DFT results

Crystal & Space group & System & Method & Ionization potential [eV] \\
\hline
PtCs2F4Cl2 (100) & I4/mmm, #139 & 10.4-Å-thick slab & HSE06 & 7.78 \\